r2SCAN+SOC predicts that the (110) surface of Zr2NbAu (P4/mmm) (9.7 Å film) has a DOS within ~0.2 eV of E_F of 1.132 states/eV per atom. rev-vdW-DF2 predicts that La1 Mg2 Pt1 (010) (Cmcm) (10.3-Å-thick slab) has a work function φ of 2.77 eV. DFT (PBEsol) predicts that Ag7Cu3 (Amm2) has a bulk modulus of 129 GPa. optPBE-vdW predicts that Mg1 Mo1 Ti2 (110) (P4/mmm) (6.8-Å-thick slab) has a work function φ of 4.31 eV. DFT (PBEsol) gives the (001) surface of Mn2Ge (I4/mmm) (12.3 Å film) (remark: doubtful) a DOS within ~0.2 eV of E_F of 0.904 states/eV per atom and a spin polarization near the Fermi level of 25.70 %. r2SCAN+rVV10 gives a neutral indium vacancy (next to 3 In and 6 Ni) in In3 Ni5 Rh1 Sn3 (Pmm2) (calculated in a cell of 24 atoms) a DOS within ~0.4 eV of E_F of 0.509 states/eV per atom. r2SCAN meta-GGA predicts that a neutral carbon interstitial defect in Ca1 Pt1 Sn1 (P31m) (27-atom host supercell, chemical potentials taken from the elemental phases) has an energy of formation of 2.45 eV. vdW-DF-C09 predicts that the (10-10) surface of CuS2 (R-3m) (8.4 Å film) (remark: doubtful: the cells may differ in a second way, such as a distortion that only some of them made, so their differences needn't come from the stated change) has a work function φ of 5.29 eV. r2SCAN+SOC predicts that Cu2 Ge1 Hg1 S3 Te1 (010) (Cm) (4.0-Å-thick slab) has an ionisation energy of 5.77 eV. DFT-LDA predicts that As4 Cd1 In4 Se1 (112̄0) (R3m) (4.3-Å-thick slab) has an ionisation energy of 5.39 eV. r2SCAN meta-GGA predicts that Au1 Nb2 (P4/nmm) has a volume of 17.8 Å^3/atom. r2SCAN meta-GGA gives Ca1 O1 Pb1 Po1 (P4/nmm) an energy relative to the composition-weighted average of Pb₂OPo and Ca₂OPo in their P4/nmm forms of 130.6 meV/atom. optB88-vdW predicts that Al1 N2 W1 (112̄0) (P3m1) (6.0-Å-thick slab) (remark: doubtful: it includes the strain energy of another functional's geometry) has a surface energy of 1.92 J/m^2. DFT (PBEsol) predicts that C3 Mo4 (R3m) (remark: doubtful: the average over energy may be far from the value at the Fermi level itself, and can even change the other way) has a DOS within ~0.4 eV of E_F of 0.556 states/eV per atom. r2SCAN meta-GGA gives a zinc-on-indium substitution in Au2 In1 Mg3 (Pmc2₁) (1 of 4 replaced) a DOS within ~0.4 eV of E_F of 0.283 states/eV per atom. r2SCAN+SOC predicts that Ru1 Sn8 (P6̄2m) has a volume of 25.6 Å^3/atom. DFT-LDA predicts that Pd1 Si3 Sr1 (Fmm2) has a DOS within ~0.4 eV of E_F of 0.321 states/eV per atom. r2SCAN+D3(BJ) gives a neutral tellurium vacancy (next to 1 Pt and 2 V) in a sheet of Pt1 Te6 V2 (calculated in a cell of 27 atoms) a DOS within ~0.4 eV of E_F of 0.403 states/eV per atom, a spin polarization near the Fermi level of 51.56 % and a maximum local spin moment of 1.896 μB. DFT (PBEsol) predicts that Co3 Sc2 Si1 (101̄0) (P6₃/mmc) (4.3-Å-thick slab) (remark: doubtful) has a spin polarization near the Fermi level of -34.28 %. optB86b-vdW gives Bi1 Cu1 S3 Sr1 (010) (P2₁/m) (7.9-Å-thick slab) (remark: doubtful: it includes the strain energy of another functional's geometry) a surface energy of 0.71 J/m^2. r2SCAN meta-GGA predicts that a (010) film of In1 Nb2 Ti2 (thickness t ≈ 11 Å (ordered-cell indices), Al substitution at the outermost In sites) (remark: doubtful: the cells may be in different spin or electronic states, so their differences needn't come from the stated change) has a work function φ of 4.14 eV. optB88-vdW gives Ca1 Cu1 Sn1 (101̄0) (P6̄2m) (6.4-Å-thick slab) a DOS within ~0.2 eV of E_F of 0.629 states/eV per atom. DFT-LDA predicts that the (010) surface of ZrRhGe (Pnma) (6.0 Å film) (remark: doubtful: the cells may differ in a second way, such as a distortion that only some of them made, so their differences needn't come from the stated change) has a work function φ of 4.54 eV. r2SCAN+SOC predicts that a neutral native hafnium interstitial in C3 Hf2 Ta2 (R3m) (calculated in a cell of 28 atoms) (remark: doubtful: the average over energy may be far from the value at the Fermi level itself, and can even change the other way) has a DOS within ~0.4 eV of E_F of 0.391 states/eV per atom.